Compound, Case, Method, Remark, Initial-state In 1s binding-energy shift (relative to its element's mean in the defect-free film) [eV], Initial-state In 1s binding-energy shift (relative to the same atom without the defect) [eV]
"InGaZnO4 (amorphous, low density, 5.24 g/cm³)", "In atom (bonded to 4 O; 3.73 Å from the defect) at an O vacancy holding one H (charge +1; as H on metal; the missing O was bonded to 1 In and 2 Zn; nearest metals In at 1.9 Å, Zn at 2.2 Å, Zn at 2.3 Å, Zn at 3.3 Å and In at 4.1 Å)", r2SCAN, "not checked against measurements; a learned potential made the glass; includes a lasting rearrangement of the glass; without the cell's charged background, about 0.2 eV higher per unit of positive charge; with the core hole its sign may differ", -0.06, -0.05
amorphous In-Ga-Zn-O (In:Ga:Zn = 4:2:3), "In atom (bonded to 6 O; to 5 O without the defect; 2.05 Å from the defect) at an O vacancy (charge +2; the missing O was bonded to 3 In and 1 Ga; nearest metals In at 2.0 Å, In at 2.4 Å, In at 2.7 Å, Ga at 2.9 Å and In at 3.2 Å)", r2SCAN, "not checked against measurements; a learned potential made the glass; without the cell's charged background, about 0.2 eV higher per unit of positive charge; with the core hole its sign may differ", -0.08, 0.01